Calculated properties

crystal, symmetry, system, functional, remark, result
Mg2TeCl2, R-3m, "Sb substituting for Te, 14.3% Sb", r2SCAN+D3(BJ), -, cell length a 3.881 Å; unit cell dimension c 27.48 Å; average of the 6 shortest interatomic distances from the doping site 2.850 Å; volume change per atom -0.463 %
h-barium titanium oxide, -, "point defect Bi(Ti) (site 1 of 2), substituted fraction x = 1/6", r²SCAN, -, cell length a 5.807 Å; unit cell dimension c 14.32 Å; average of the 6 shortest interatomic distances from the doping site 2.194 Å; volume change per atom 5.523 %
barium cadmium sulfide BaCdS2, "Pnma, #62", "(001)-oriented surface, slab thickness = 6.9 Å", HISS, doubtful: it includes the strain energy of another functional's geometry, surface energy per unit area 0.49 J m⁻²
BaAg2BiAs, P4/nmm, "Sr substituting for Ba, 1 in 8", PET-OMat-S (machine-learned potential), -, ΔE_sub 0.27 eV
full-Heusler TiMn2Ge, -, -, PBEsol+DMFT, -, largest long-lived d-shell local moment in the paramagnetic state 0.861 Bohr magnetons; largest unscreened (instantaneous) d-shell local moment 2.087 Bohr magnetons; QP mass enhancement 1.976
TiTaNbCo9, Amm2, "neutral Co vacancy (next to 8 Co, 2 Nb and 2 Ta), 24-atom cell, from the pure elements", GGA-PBEsol, "doubtful: the cells may differ in a second way, such as a distortion that only some of them made, so their differences needn't come from the stated change", formation enthalpy 2.08 eV
calcium bismuth oxide CaBi2O6, "P-31m, #162", -, r²SCAN, -, reciprocal of the direction-averaged inverse hole effective mass 3.598 m0
intermetallic Fe3PdPtNi2, "P-1, #2", -, HSE06, "doubtful: the cells may be in different spin or electronic states, so their differences needn't come from the stated change", net magnetic moment μ 1.67 μ_B/atom
Cd2HgSSe2(100) surface, "I-4m2, #119", slab thickness = 8.5 Å, GGA-PBEsol, -, surface energy per unit area 0.30 J m⁻²
titanium copper antimonide Ti10CuSb5, "C2, #5", "neutral point defect Cu(Ti) (6-fold site), relative to the pure elements, supercell of 32 atoms", r2SCAN+SOC, doubtful: it includes the strain energy of another functional's geometry, formation enthalpy 1.47 eV
Zr4Al, I4/m, "(001) surface, 8.5 Å film", GGA-PBEsol, -, surface energy per unit area 1.69 J m⁻²
K3NO3, "I4cm, #108", -, CAM-B3LYP, -, calculated HOMO-LUMO gap 4.517 eV
Rb2IBrF2, Cmcm, -, SevenNet-l3i5 (machine-learned potential), -, isotropic aggregate V_S 1.246 km s⁻¹; Debye temperature from elastic wave velocities 134.8 K
intermetallic NbVFe2, "P4/mmm, #123", -, OFR2, -, density of states N(E) averaged over approximately E_F ± 0.2 eV 0.741 states/eV per atom; Fermi-surface average of v_F 3.423 10⁵ m/s; degree of spin polarisation around E_F -25.06 %; maximum site-projected spin moment 0.445 Bohr magnetons
Ir8Cu, I4/mmm, -, r²SCAN, -, cell length a 8.117 Å; unit cell dimension c 3.831 Å; density 21.07 g/cm³; nearest-neighbor distance averaged over all atoms 2.675 Å; shortest interatomic distance d_min 2.661 Å
intermetallic Nb8Fe(010) surface, "Fmmm, #69", slab thickness = 4.8 Å, HSE06, doubtful: it includes the strain energy of another functional's geometry, surface energy per unit area 2.54 J m⁻²
intermetallic Au8ZnAl2, "P-1, #2", -, SOGGA, -, density of states N(E) averaged over approximately E_F ± 0.4 eV 0.242 states/eV per atom
chromium nickel sulfide CrNi3S4, "P-43m, #215", "point defect P(S), substituted fraction x = 1/16", GGA-PBEsol, -, cell length a 5.117 Å; average of the 4 shortest interatomic distances from the doping site 2.204 Å; volume change per atom -0.650 %
TlSbO4(010) surface, "Cmmm, #65", slab thickness = 10.8 Å, AM05, -, valence band maximum below the vacuum level 7.10 eV
barium iridium phosphide BaIr8P4, "I4/m, #87", "(110)-oriented surface, slab thickness = 7.3 Å", HSEsol, -, calculated bandgap 0.00 eV
Mo2Ru3Ni, P3m1, -, GGA-PBEsol, -, density of states N(E) averaged over approximately E_F ± 0.2 eV 1.053 states/eV per atom; shear modulus (VRH average) 122.2 GPa; Young's modulus (Voigt–Reuss–Hill average) 321.8 GPa; C11 448.1 GPa; C12 246.8 GPa; C13 180.1 GPa
silver indium diselenide (AgInSe2), "R-3m, #166", "point defect Mg(Ag), substituted fraction x = 1/7", r²SCAN, -, ΔE_sub -2.35 eV
scandium hafnium nitride Sc2Hf2N3, "C2/m, #12", "(110)-oriented surface, slab thickness = 9.1 Å", HISS, doubtful: it includes the strain energy of another functional's geometry, surface energy per unit area 2.54 J m⁻²
intermetallic MnCoNi2(100) surface, "I4/mmm, #139", slab thickness = 6.9 Å, N12, -, net magnetic moment μ 1.44 μ_B/atom